Calculated properties

Within DFT-HSE06, MgZnSeTe (I2₁2₁2₁) (at 8 gigapascals) is found to have a cell volume per atom of 24.5 Å3/atom.